{"formula": "CsRb3Pt2Cl12", "sg": "P-4m2", "xc": "r2SCAN", "energy of mixing from Cs2PtCl6 and Rb2PtCl6 in the Fm-3m structure [meV/atom]": 1.693}